crystal; symmetry; method; volume at 300 K with vibrations by a learned potential [Å³ per atom]
Y2TeS; R3m, No. 160; a learned potential, at 300 K with vibrations, on a structure that the potential relaxed and DFT didn't; 24.45
SrCoGe3; I4mm, No. 107; a learned potential, at 300 K with vibrations, on a structure that the potential relaxed and DFT didn't; 19.00